Simulation summary

When the recoil ejection of SiCl3 from the surface of initially bare Si(100), with buckled dimers (p(2×2)), then modified (added Cl: 10.2 per nm²) (kick along the outward normal to the group SiCl3 as a whole, which has 1 Si-Si bond to the surface and whose Si lies 1.03 Å below the highest atom, 1.18 nm² cell at 0 K) is calculated with HSE06 on r²SCAN geometries (remark: the same calculation in r2SCAN missed its lab check on differences between elements' cohesive energies), the rigid separation energy of neutral SiCl3 from the surface (no atoms relaxed) is 2.49 eV.